{"formula": "mono-Cl-terminated Si(100)-(2×1) (one Cl bonded to each dimer atom)", "case": "etch step (*O)2(*SiCl)SiCl + HCl(g) → (*O)2SiCl2 + *SiHCl (HCl breaking the Si-Si dimer bond; O inserted in two of its back bonds), 1.18 nm^2 surface supercell", "xc": "r²SCAN+rVV10", "Si-Cl separation at the saddle point (bond formed in the reaction) [angstrom]": 2.78, "Si-H separation at the saddle point (bond formed in the reaction) [angstrom]": 1.82, "r(Cl-H) at the TS, bond broken [angstrom]": 1.69, "Si–Si distance at the saddle point, bond broken by the reaction [angstrom]": 2.85, "ω_imag at the TS, lower bound on its absolute value [cm^-1]": 759}
{"formula": "hydroxylated (0001) face of hexagonal wurtzite ZnO with OH in bridging positions at 5.6 groups per nm²", "case": "inhibitor layer of butanethiol (bound by BuSH + OH* → C4H9S* + H2O), A = 1.44 nm², θ = 0.7 molecules nm⁻²", "xc": "r²SCAN+rVV10", "van der Waals surface coverage": 0.23, "maximum opening diameter [angstrom]": 8.5, "average height of each molecule's highest atom above the surface [angstrom]": 3.3}
{"formula": "nickel monosilicide (NiSi)", "sg": "Pnma", "case": "(111) face, outer planes as cut: Si/Si/Ni/Si at depths of 0.0/0.1/0.2/0.4 Å, axes: 5.2 × 3.4 × 5.6 Å", "xc": "RPBE//rev-vdW-DF2", "remark": "not checked against measurements", "E_surf (at mid-range chemical potentials) [J/m^2]": 1.68}
{"formula": "two-atom system of uncharged Nb and Os in free space", "case": "lowest electronic state found, unrestricted calculation", "xc": "scalar-relativistic r²SCAN", "net unpaired electron count at an internuclear distance of 0.35 Å": 1, "net unpaired electron count at an internuclear distance of 0.45 Å": 3, "net unpaired electron count at an internuclear distance of 0.5 Å": 3, "net unpaired electron count at an internuclear distance of 0.6 Å": 3, "net unpaired electron count at an internuclear distance of 0.7 Å": 3, "net unpaired electron count at an internuclear distance of 0.8 Å": 3}
{"formula": "gas-phase dissociative ionization e⁻ + GaH2(SiMe3) → GaH(SiMe3) + H⁺ + 2 e⁻", "xc": "r²SCAN-D4//ωB97X-D3(BJ)", "remark": "not checked against measurements", "thermochemical threshold at 0 K [eV]": 16.80}
{"formula": "acidic Si–O hydrolysis (cluster: Si(OSiH₃)(OH)F-OSiH₃, model for: SiO₂, etchant: aq. H₃O⁺)", "case": "3 additional explicit H₂O, etchant at 1 mol L⁻¹, associative reaction path", "xc": "r²SCAN-D4/SMD//B3LYP-D4", "remark": "this method missed its lab check; the change with temperature is unreliable; probably too high, as the hydronium must stay beside the bond", "log10(k_Eyring/s⁻¹) per bond at 80 °C with 1 mol/L etchant": -0.4, "log10(k_Eyring/s⁻¹) per bond at 160 °C with 1 mol/L etchant": 0.1}
{"formula": "hydrogen-occupied oxygen vacancy (one H) in a-In-Ga-Zn-O, metal atomic ratio In:Ga:Zn = 1:3:6", "case": "H bound to a pair of Zn atoms at distances of 1.62 and 1.69 Å, q = -1, no O closer to H than the one at 2.41 Å", "xc": "DFT (r2SCAN)", "remark": "a learned potential made the glass; this method's wavenumbers just missed their lab check", "ω_max of H (harmonic) [cm^-1]": 1766, "Bader charge of the hydrogen atom [e]": -0.43}
{"formula": "gaseous Au(CO)⁺", "case": "singlet, cation of: carbonylgold", "xc": "ωB97X-D3(BJ)", "stockholder (Hirshfeld) charge on Au [e]": 0.72, "total Hirshfeld charge of the carbon monoxide ligand [e]": 0.28}